C1 Si1 (#156), ε_[1-100] = +1%, uniaxial by LDA → directional harmonic mean hole mass ⟨1/m_h*⟩⁻¹ 0.672 mₑ, energy difference ΔE with respect to the unstrained lattice 1.492 meV per atom, applied uniaxial stress (σ > 0 for tension) 4.738 GPa; vs lab value: unstrained C1 Si1 (phase not stated): hole mass 1 m_e
I1 P1 Sr2 (#166) by PBEsol → directional harmonic mean hole mass ⟨1/m_h*⟩⁻¹ 0.687 mₑ, shear modulus (VRH average) 19.53 GPa, Hill Young's modulus E_H 48.62 GPa, single-crystal elastic constant C11 63.83 GPa, single-crystal elastic constant C12 18.05 GPa
RbCrS2O8 (P-3), +3.6% shear strain between [0001] and [1-100] by HSE06 (remark: doubtful) → directional harmonic mean hole mass ⟨1/m_h*⟩⁻¹ 5.345 mₑ
In1 S1 (#194), pressure: 2 GPa by GLLB-SC → directional harmonic mean hole mass ⟨1/m_h*⟩⁻¹ 0.352 mₑ
rhombohedral BiAlO3 by r2SCAN+rVV10 → directional harmonic mean hole mass ⟨1/m_h*⟩⁻¹ 1.730 mₑ
Mg6GeO8 (Fm-3m), +0.8% biaxial strain in the (001) plane by r2SCAN (remark: doubtful) → directional harmonic mean hole mass ⟨1/m_h*⟩⁻¹ 1.218 mₑ
F1 Nb2 O7 Sb1 (#65), (001) in-plane biaxial strain of -3% by r2SCAN → directional harmonic mean hole mass ⟨1/m_h*⟩⁻¹ 2.124 mₑ, energy difference ΔE with respect to the unstrained lattice 45.86 meV per atom, average in-plane stress (σ_xx + σ_yy)/2 (tensile > 0) -21.59 GPa
KTlI2 (R-3m), at 6 GPa by GLLB-SC → directional harmonic mean hole mass ⟨1/m_h*⟩⁻¹ 0.640 mₑ